At the r²SCAN level, Y$_{3}$Cu$_{4}$Si$_{4}$ (Immm) shows a mean atoms-in-molecules (AIM) charge on Y of 1.73 e, a mean atoms-in-molecules (AIM) charge on Cu of -0.60 e and a mean atoms-in-molecules (AIM) charge on Si of -0.70 e.
At the r²SCAN level, SrPt$_{2}$B (P6$_{2}$22) shows a ΔH$_{f}$ of -0.78 eV/atom.
At the r²SCAN level, TiPtGa$_{2}$ (Cmcm) shows a number of 3d electrons per titanium atom in filled states of 2.8, an occupied Ti 3d band center relative to the Fermi level of -1.77 eV, a number of 5d electrons per platinum atom in filled states of 8.9, an occupied Pt 5d band center relative to the Fermi level of -4.32 eV, a number of 4s electrons per gallium atom in filled states of 1.1 and an occupied Ga 4s band center relative to the Fermi level of -7.52 eV.
According to r²SCAN, Sc$_{4}$RuCu$_{2}$Zn (R$\bar{3}$m) has a number of 3d electrons per scandium atom in filled states of 1.9, an occupied Sc 3d band center relative to the Fermi level of -1.90 eV, a number of 4d electrons per ruthenium atom in filled states of 7.6, an occupied Ru 4d band center relative to the Fermi level of -2.09 eV, a number of 3d electrons per copper atom in filled states of 9.7 and an occupied Cu 3d band center relative to the Fermi level of -3.32 eV.
At the r2SCAN+rVV10 level, Ca$_{2}$Sn$_{3}$Bi$_{3}$ (P$\bar{6}$2m) shows a bulk modulus K of 40 GPa.
At the HSE level, Tl$_{3}$AtF$_{2}$ (P2$_{1}$/m) shows a computed min. direct gap of 2.97 eV, a computed band gap including spin-orbit coupling of 2.02 eV and a computed smallest same-k valence-to-conduction gap with SOC of 2.07 eV.
According to HSE, SrLa$_{3}$As$_{4}$ (P2/c) has a computed bandgap of 0.00 eV.
According to r²SCAN, Na$_{5}$Ti$_{2}$S$_{6}$ (C2/c) has a spontaneous magnetization of 0.037 T.
According to r²SCAN, EuNiGe (P2$_{1}$/c) has a ρ × λ (worst axis) of 49.0 ×10⁻¹⁶ Ω m² and a transport spin polarisation of -5 %.
According to r²SCAN, α′H-Ca2SiO4 (Pnma) has a C$_{44}$ of 35.0 GPa, a C$_{55}$ of 58.9 GPa and a C$_{66}$ of 47.4 GPa.
At the r2SCAN+rVV10 level, Nb3BrCl7 (Cm) shows a number of 4d electrons per niobium atom in filled states of 3.7, a VBM-referenced center of mass of the occupied Nb 4d partial DOS of -3.41 eV, a number of 4p electrons per bromine atom in filled states of 5.0, a VBM-referenced center of mass of the occupied Br 4p partial DOS of -5.53 eV, a number of 3p electrons per chlorine atom in filled states of 5.3 and a VBM-referenced center of mass of the occupied Cl 3p partial DOS of -4.95 eV.
According to r²SCAN, CsGaH$_{4}$ (P4$_{2}$/nmc) has an in-plane electron effective mass m*$_{ab}$ of 0.47 m₀ and an electron effective mass along c of 0.63 m₀.